Simulation summary

TiCpCl adsorbed on Si-terminated TiSi(210) (axes b < c < a) | rev-vdW-DF2 | adsorbate Ti–Cl bond length: 2.38 Å
Ti(N(CH3)2)Cl adsorbed on Al-terminated γ-TiAl(110) | rev-vdW-DF2 | adsorbate Ti–Cl bond length: 2.33 Å
TiCl4 adsorbed on Si-terminated C54-TiSi2(111) precovered with 10.3 Cl per nm², 1.36 nm² cell | rev-vdW-DF2 (remark: the surface itself rearranges; the layer rearranges into a lower form than its reference; it may split as it lands; may include a further rebuilding of the surface) | adsorbate Ti–Cl bond length: 2.18 Å